First-principles data

rev-vdW-DF2 predicts that F* on Ir(111) with 3.9 pre-adsorbed CO* per nm² (1.03 nm² cell) has a net Bader charge of the adsorbate of -0.59 e, a ΔΦ_ads of 0.21 eV and a largest harmonic frequency of the adsorbed species of 473 cm-1.
rev-vdW-DF2 predicts that c-C(CHCH)CHCHCHCHCH/Ru(0001) has a net Bader charge of the adsorbate of -0.76 e, a work function change upon adsorption at one adsorbate per 1.02 nm² of -1.10 eV and a largest harmonic frequency of the adsorbed species of 3070 cm-1.
rev-vdW-DF2 gives N(CH3)2 on N/Rh(111) at an N precoverage of 6.0 atoms/nm² (1.01 nm² cell) (remark: the layer has a lower arrangement that the search missed) a net Bader charge of the adsorbate of -0.07 e, a ΔΦ_ads of -0.92 eV and a largest harmonic frequency of the adsorbed species of 3042 cm-1.
r²SCAN+rVV10 predicts that H2S on the silanol-free α-quartz SiO2(0001) surface terminated by Si–O–Si bridges (coverage 0.70 per nm², intact) has a net Bader charge of the adsorbate of 0.00 e and a change in vacuum level on adsorption of 0.07 eV.
rev-vdW-DF2 gives single-atom Al adsorbate on the Mo(110) facet a net Bader charge of the adsorbate of 0.47 e, a work function change upon adsorption at one adsorbate per 1.12 nm² of -0.17 eV and a largest harmonic frequency of the adsorbed species of 281 cm-1.
rev-vdW-DF2 gives CH3CH(C)NC(CH3)O(ads) on Co(0001) a net Bader charge of the adsorbate of -0.96 e, a work function change upon adsorption at one adsorbate per 0.85 nm² of -1.12 eV and a largest harmonic frequency of the adsorbed species of 3058 cm-1.
r²SCAN+rVV10 predicts that RuCp2 adsorbed on Si(100)-(2×1), with one Cl on each dimer atom (coverage 0.85 per nm², intact) has a net Bader charge of the adsorbate of 0.04 e and a change in vacuum level on adsorption of -0.22 eV.
r²SCAN+rVV10 predicts that pyridine adsorbed on amorphous Al2O3 with 7.2 OH per nm² (coverage 0.90 per nm², intact) (remark: one small patch, and a learned potential made the glass; the surface is metastable, as it has a lower form) has a net Bader charge of the adsorbate of 0.01 e and a change in vacuum level on adsorption of -1.06 eV.